crystal	symmetry	theory	remark	mixing energy relative to BaSiO3 and SrSiO3 in the R-3m structure [meV per atom]
BaSr2Si3O9	R3m, No. 160	r2SCANh	doubtful: it includes the strain energy of another functional's geometry	13.06